Computed values

Formula & Symmetry & System & Functional & Remark & Result \\
\hline
Sc$_{5}$RbTe$_{8}$ & C2/m, No. 12 & +2% [100] uniaxial strain, lateral dimensions fixed & DFT-r2SCAN & - & average nearest-neighbor distance 2.975 Å; shortest Rb–X distance (X in the first shell) 3.917 Å; maximum first-shell bond length around rubidium 4.259 Å \\
Mn$_{2}$Ca$_{3}$N$_{4}$ & C2/m, No. 12 & NSP calculation & DFT-PBEsol & doubtful & cell parameter a 10.84 Å; c lattice constant 8.017 Å \\
ordered Li$_{3}$As$_{0.5}$Sb$_{0.5}$ & P$\bar{6}$m2, No. 187 & - & PET-OMat-S+D3(BJ) (machine-learned potential) & - & enthalpy of formation -0.70 eV/atom \\
PdNiCu3 & C2/c & - & DFT-PBEsol & without LO-TO splitting & highest-frequency Γ mode without LO–TO splitting 275 1/cm \\